Crystal & System & Method & Mean Born effective charge of Sc [e] & Mean Born effective charge of Zr [e] & Mean Born effective charge of O [e] & Mean Born effective charge of H [e] \\
\hline
ZrO₂ in the tetragonal P42/nmc structure with Sc replacing 6.25% of the cations and H replacing 3.12% of the anions & fully relaxed Zr₃₀Sc₂O₆₂H₂ supercell, one special quasi-random structure & r2SCAN+rVV10 & 3.97 & 5.43 & -2.72 & -0.98 \\